Computed values

When L21 ScPt$_{2}$In (r2SCAN structure) is calculated with r2SCAN+SOC (remark: the lattice has imaginary phonons at 295 K in one or more functionals), the ballistic conductance per area (across the (001) plane) is 0.675 ×10¹⁵ S/m², the ballistic conductance per area (across the (110) plane) is 0.749 ×10¹⁵ S/m² and the ballistic conductance per area (across the (111) plane) is 0.794 ×10¹⁵ S/m².
We ran PBEsol on Zr$_{5}$Pb$_{3}$ [#193] (r2SCAN structure) and found that its ballistic conductance per area (across the (0001) plane) is 0.330 ×10¹⁵ S/m², its ballistic conductance per area (across the (10-10) plane) is 0.208 ×10¹⁵ S/m², its ballistic conductance per area (across the (11-20) plane) is 0.212 ×10¹⁵ S/m² and its ballistic conductance per area (across the (10-11) plane) is 0.297 ×10¹⁵ S/m².
We ran PBEsol on L21 YAu$_{2}$In (r2SCAN structure) and found that its ballistic conductance per area (across the (001) plane) is 0.640 ×10¹⁵ S/m², its ballistic conductance per area (across the (110) plane) is 0.637 ×10¹⁵ S/m² and its ballistic conductance per area (across the (111) plane) is 0.675 ×10¹⁵ S/m².
When V$_{3}$B$_{2}$ [#127] is calculated with TASK (remark: not checked against measurements), the ballistic conductance per area (across the (001) plane) is 0.691 ×10¹⁵ S/m², the ballistic conductance per area (across the (100) plane) is 0.488 ×10¹⁵ S/m², the ballistic conductance per area (across the (110) plane) is 0.477 ×10¹⁵ S/m², the ballistic conductance per area (across the (101) plane) is 0.630 ×10¹⁵ S/m², the ballistic conductance per area (across the (111) plane) is 0.591 ×10¹⁵ S/m² and the ballistic conductance per area (mean over all planes) is 0.539 ×10¹⁵ S/m².
When nickeline (NiAs) [P63/mmc] is calculated with PBEsol (remark: not checked against measurements; the lattice has imaginary phonons at 295 K in one or more functionals), the ballistic conductance per area (across the (0001) plane) is 1.03 ×10¹⁵ S/m², the ballistic conductance per area (across the (10-10) plane) is 0.920 ×10¹⁵ S/m², the ballistic conductance per area (across the (11-20) plane) is 0.941 ×10¹⁵ S/m², the ballistic conductance per area (across the (10-11) plane) is 0.932 ×10¹⁵ S/m² and the ballistic conductance per area (mean over all planes) is 0.937 ×10¹⁵ S/m².
When ZrMoSi [#62] (r2SCAN structure, axes b < a < c) is calculated with PBEsol, the ballistic conductance per area (across the (111) plane) is 0.349 ×10¹⁵ S/m².
When SrAu2Si2 [I4/mmm] (r2SCAN structure) is calculated with r²SCAN, the ballistic conductance per area (across the (001) plane) is 0.579 ×10¹⁵ S/m², the ballistic conductance per area (across the (100) plane) is 0.510 ×10¹⁵ S/m², the ballistic conductance per area (across the (110) plane) is 0.490 ×10¹⁵ S/m², the ballistic conductance per area (across the (101) plane) is 0.516 ×10¹⁵ S/m² and the ballistic conductance per area (across the (111) plane) is 0.497 ×10¹⁵ S/m².
We ran HSE06 on CaIrSn$_{2}$ [#63] (r2SCAN structure, axes a < c < b) and found that its ballistic conductance per area (across the (111) plane) is 0.415 ×10¹⁵ S/m².
When NiAs-type LaI (r2SCAN structure) is calculated with r²SCAN (remark: the structure isn't fully relaxed; without dispersion, so weakly bound layers or chains may lie too far apart), the ballistic conductance per area (across the (0001) plane) is 0.117 ×10¹⁵ S/m², the ballistic conductance per area (across the (10-10) plane) is 0.256 ×10¹⁵ S/m², the ballistic conductance per area (across the (11-20) plane) is 0.260 ×10¹⁵ S/m² and the ballistic conductance per area (across the (10-11) plane) is 0.245 ×10¹⁵ S/m².
We ran LAK on Li$_{2}$PdIn [#216] (remark: not checked against measurements) and found that its ballistic conductance per area (across the (001) plane) is 0.859 ×10¹⁵ S/m², its ballistic conductance per area (across the (110) plane) is 0.819 ×10¹⁵ S/m², its ballistic conductance per area (across the (111) plane) is 0.843 ×10¹⁵ S/m² and its ballistic conductance per area (mean over all planes) is 0.839 ×10¹⁵ S/m².
When ZrPdSb [Pnma] (r2SCAN structure, axes b < a < c) is calculated with HSE06, the ballistic conductance per area (across the (001) plane) is 0.247 ×10¹⁵ S/m², the ballistic conductance per area (across the (100) plane) is 0.301 ×10¹⁵ S/m², the ballistic conductance per area (across the (010) plane) is 0.228 ×10¹⁵ S/m², the ballistic conductance per area (across the (110) plane) is 0.248 ×10¹⁵ S/m², the ballistic conductance per area (across the (101) plane) is 0.301 ×10¹⁵ S/m² and the ballistic conductance per area (across the (011) plane) is 0.233 ×10¹⁵ S/m².
We ran LAK on half-Heusler MgNiSb (remark: not checked against measurements) and found that its ballistic conductance per area (across the (001) plane) is 0.704 ×10¹⁵ S/m², its ballistic conductance per area (across the (110) plane) is 0.694 ×10¹⁵ S/m², its ballistic conductance per area (across the (111) plane) is 0.737 ×10¹⁵ S/m² and its ballistic conductance per area (mean over all planes) is 0.713 ×10¹⁵ S/m².
We ran PBEsol on L12 NbRu3 [Pm-3m] (r2SCAN structure) and found that its ballistic conductance per area (across the (001) plane) is 1.53 ×10¹⁵ S/m², its ballistic conductance per area (across the (110) plane) is 1.53 ×10¹⁵ S/m² and its ballistic conductance per area (across the (111) plane) is 1.56 ×10¹⁵ S/m².
When LaTe3 [Cmcm] (r2SCAN structure, axes a < c < b) is calculated with r²SCAN (remark: without dispersion, so weakly bound layers or chains may lie too far apart), the ballistic conductance per area (across the (001) plane) is 0.466 ×10¹⁵ S/m², the ballistic conductance per area (across the (100) plane) is 0.465 ×10¹⁵ S/m², the ballistic conductance per area (across the (010) plane) is 0.0227 ×10¹⁵ S/m², the ballistic conductance per area (across the (110) plane) is 0.459 ×10¹⁵ S/m², the ballistic conductance per area (across the (101) plane) is 0.387 ×10¹⁵ S/m² and the ballistic conductance per area (across the (011) plane) is 0.460 ×10¹⁵ S/m².
We ran PBEsol on MgCu2-type BaPt$_{2}$ (r2SCAN structure) and found that its ballistic conductance per area (across the (001) plane) is 0.424 ×10¹⁵ S/m², its ballistic conductance per area (across the (110) plane) is 0.427 ×10¹⁵ S/m² and its ballistic conductance per area (across the (111) plane) is 0.423 ×10¹⁵ S/m².
When L12 ScGa$_{3}$ [#221] is calculated with r2SCAN+SOC (remark: not checked against measurements), the ballistic conductance per area (across the (001) plane) is 0.814 ×10¹⁵ S/m², the ballistic conductance per area (across the (110) plane) is 0.811 ×10¹⁵ S/m², the ballistic conductance per area (across the (111) plane) is 0.793 ×10¹⁵ S/m² and the ballistic conductance per area (mean over all planes) is 0.810 ×10¹⁵ S/m².
When TaZn$_{2}$ [#194] (r2SCAN structure) is calculated with PBEsol, the ballistic conductance per area (across the (0001) plane) is 0.312 ×10¹⁵ S/m², the ballistic conductance per area (across the (10-10) plane) is 0.236 ×10¹⁵ S/m², the ballistic conductance per area (across the (11-20) plane) is 0.232 ×10¹⁵ S/m² and the ballistic conductance per area (across the (10-11) plane) is 0.254 ×10¹⁵ S/m².
We ran r²SCAN on L12 Al3Sc [Pm-3m] (remark: not checked against measurements) and found that its ballistic conductance per area (across the (001) plane) is 0.581 ×10¹⁵ S/m², its ballistic conductance per area (across the (110) plane) is 0.572 ×10¹⁵ S/m², its ballistic conductance per area (across the (111) plane) is 0.546 ×10¹⁵ S/m² and its ballistic conductance per area (mean over all planes) is 0.569 ×10¹⁵ S/m².
When Heusler LiAg$_{2}$In is calculated with RPBE (remark: not checked against measurements), the ballistic conductance per area (across the (001) plane) is 0.752 ×10¹⁵ S/m², the ballistic conductance per area (across the (110) plane) is 0.726 ×10¹⁵ S/m², the ballistic conductance per area (across the (111) plane) is 0.752 ×10¹⁵ S/m² and the ballistic conductance per area (mean over all planes) is 0.742 ×10¹⁵ S/m².
We ran r²SCAN on rock-salt YP [Fm-3m] (r2SCAN structure) and found that its ballistic conductance per area (across the (001) plane) is 0.0709 ×10¹⁵ S/m², its ballistic conductance per area (across the (110) plane) is 0.0728 ×10¹⁵ S/m² and its ballistic conductance per area (across the (111) plane) is 0.0741 ×10¹⁵ S/m².
When CoIn$_{3}$ [#136] (r2SCAN structure) is calculated with r2SCAN+SOC, the ballistic conductance per area (across the (001) plane) is 0.197 ×10¹⁵ S/m², the ballistic conductance per area (across the (100) plane) is 0.173 ×10¹⁵ S/m², the ballistic conductance per area (across the (110) plane) is 0.165 ×10¹⁵ S/m², the ballistic conductance per area (across the (101) plane) is 0.178 ×10¹⁵ S/m² and the ballistic conductance per area (across the (111) plane) is 0.177 ×10¹⁵ S/m².
When beta-NiAs$_{2}$ (r2SCAN structure, axes c < a < b) is calculated with r²SCAN, the ballistic conductance per area (across the (001) plane) is 0.471 ×10¹⁵ S/m², the ballistic conductance per area (across the (100) plane) is 0.416 ×10¹⁵ S/m², the ballistic conductance per area (across the (010) plane) is 0.428 ×10¹⁵ S/m², the ballistic conductance per area (across the (110) plane) is 0.426 ×10¹⁵ S/m², the ballistic conductance per area (across the (101) plane) is 0.483 ×10¹⁵ S/m² and the ballistic conductance per area (across the (011) plane) is 0.467 ×10¹⁵ S/m².
When L12 VIr$_{3}$ (r2SCAN structure) is calculated with HSE06, the ballistic conductance per area (across the (001) plane) is 0.668 ×10¹⁵ S/m², the ballistic conductance per area (across the (110) plane) is 0.651 ×10¹⁵ S/m² and the ballistic conductance per area (across the (111) plane) is 0.668 ×10¹⁵ S/m².
When LaPtSi$_{2}$ [#63] (r2SCAN structure, axes c < a < b) is calculated with r²SCAN, the ballistic conductance per area (across the (111) plane) is 0.474 ×10¹⁵ S/m².